We ran HSE06 + spin-orbit coupling on In0.0625Ga0.9375P/GaP0.5Sb0.5 on GaAs(001) and found that its CBM of GaP$_{0.5}$Sb$_{0.5}$ relative to In$_{0.0625}$Ga$_{0.9375}$P is 0.264 eV, its VBM of In$_{0.0625}$Ga$_{0.9375}$P relative to GaP$_{0.5}$Sb$_{0.5}$ is -0.682 eV, its calculated band gap E$_{g}$ of In$_{0.0625}$Ga$_{0.9375}$P is 1.67 eV and its calculated band gap E$_{g}$ of GaP$_{0.5}$Sb$_{0.5}$ is 1.25 eV.